First-principles data

When spinel Sn3N4 (space group Fd-3m) (at 12 GPa) is calculated with GLLB-SC, the electron effective mass is 0.16 m_e.